Calculated properties

TiOsRuSi (F-43m) was studied in SCAN, where its energy of mixing from TiRu2Si and TiOs2Si in the Fm-3m structure equals -6.167 meV/atom.